r²SCAN+rVV10 predicts that hydroxylated bixbyite In2O3 (111) slab, 3.4 bridging OH per nm², 2.3 OH per nm² replaced by Cl (1.78 nm² slab cell) (remark: from a provisional projection) has a mean ICOHP per Cl–In bond, added Cl with 2 In neighbours of -2.86 eV and a mean Cl-In bond order (ICOBI) for added Cl bonded to 2 In of 0.40.
r²SCAN+rVV10 predicts that a rearranged form of amorphous InGaZnO4 with OH, after adsorbing 0.9 HCl per nm² (1.16 nm² cell) (remark: a rebuilt layer, which a real surface needn't reach; from a provisional projection; one patch of a glass that a learned potential made) has a mean ICOHP per Cl–In bond, added Cl with 1 In neighbours of -5.36 eV and a mean Cl-In bond order (ICOBI) for added Cl bonded to 1 In of 0.72.